When WKF5 (C2/c) is calculated with r²SCAN+U, the electron effective mass along a is 31 m₀ and the effective electron mass in the b direction is 36 m₀.
When Ce3NCl3 (P21/m) is calculated with r²SCAN, the net spin moment is 0.5 μB per atom.
We ran r²SCAN on PbMgRbCs (P21/m) and found that its CBM effective mass is 0.15 m₀.
When Sr2CaPd (Pnma) is calculated with r²SCAN, the mean atomic volume is 37 Å3/atom.
We ran r²SCAN on Ag4IrMg5 (P4/mmm) and found that its 400–700 nm absorption cross section per volume of a sphere in water in the small-particle limit is 17 μm²/μm³ and its 700–1350 nm absorption cross section per volume of a sphere in water in the small-particle limit is 3.3 μm²/μm³.
When Sc6Ni5Pt (Cmmm) is calculated with r²SCAN, the modulus of rigidity (G) is 48.9 GPa, the modulus of elasticity is 129 GPa, the negative ratio of transverse to axial strain is 0.32, the crystal density is 6.57 g/cm3, the bulk modulus (K) is 122 GPa and the A^U is 0.03.
We ran r²SCAN on Ga4In7 (P-6m2) and found that its heat of formation is 0.1 eV per atom.
When Na3CrH6 (R-3) is calculated with r²SCAN, the electron eff. mass (ab plane) is 0.90 m₀ and the c-axis electron effective mass is 1.1 m₀.
We ran r²SCAN+U on ZnNpF6 (Fm-3m) and found that its F 2p orbital occupancy per atom is 5.5 and its occupied F 2p band centre relative to the VBM is -3.65 eV.
We ran r²SCAN on Ga6Rh4Y (P-6m2) and found that its unscreened plasma frequency is 4.31 eV, its root mean square (RMS) electron velocity on the Fermi surface is 5.73 ×10⁵ m/s, its λ × ρ0 is 16.2 ×10⁻¹⁶ Ω m², its smallest intraband plasma frequency is 2.98 eV, its max. plasma freq. is 6.17 eV and its ρλ product along the best axis is 8.47 ×10⁻¹⁶ Ω m².
When Hf3ScGe4 (Pm) is calculated with r²SCAN, the imaginary part of the interband dielectric function at 3 eV is 15 and the imaginary part of the interband dielectric function at 5 eV is 12.
When Al2Cu2PtIrTi2 (P-4m2) is calculated with r²SCAN, the elastic constant C11 is 293 GPa, the elastic constant C12 is 96.3 GPa, the elastic constant C13 is 174 GPa, the elastic constant C33 is 214 GPa, the elastic constant C44 is 91.7 GPa and the elastic constant C66 is 19.4 GPa.
We ran r²SCAN on Al2Zn2Sr (P4/mmm) and found that its elastic constant C11 is 135 GPa, its elastic constant C12 is 9.1 GPa, its elastic constant C13 is 40.0 GPa, its elastic constant C33 is 115 GPa, its elastic constant C44 is 60.9 GPa and its elastic constant C66 is 43.3 GPa.
When CoCaRbH6 (F-43m) is calculated with r²SCAN, the electric field gradient Vzz at Rb is 0.00 ×10²¹ V/m², the electric field gradient Vzz at Ca is 0.00 ×10²¹ V/m², the electric field gradient Vzz at Co is 0.00 ×10²¹ V/m², the electric field gradient Vzz at H is 0.98 ×10²¹ V/m², the quadrupole asymmetry parameter for hydrogen is 0.02 and the H quadrupolar coupling constant CQ (absolute value) is 0.068 MHz.
We ran r²SCAN+rVV10 on C10H8ClMnN3O2 (P-1) and found that its Cl quadrupolar coupling constant CQ (absolute value) is 9.77 MHz and its Cl NQR frequency ν_NQR (highest line) is 4.93 MHz.
When Nb3InLiCl9 (P-1) is calculated with r²SCAN shifted to the HSE06 gap, the refractive index n for 589 nm light polarised at 4° to the c axis is 2.09, the 589 nm refractive index along an indicatrix axis inclined at 43° to b is 2.13 and the RI at 589 nm (vibration direction 20° from a) is 2.15.